Simulation summary

Task: estimate the PBEsol result for Sc₅InN₆ [P3̄m1, no. 164].
Answer: mass per unit volume 5.152 g/cc, ⟨d_NN⟩ 2.240 Å, cell length a 3.188 Å, lattice parameter c 15.51 Å and ⟨d⟩ from the In site to its 6 NNs 2.298 Å

Task: estimate the PBEsol result for a free-standing 2D crystal of Mg₂GeBr₆.
Answer: calculated smallest direct gap 3.343 eV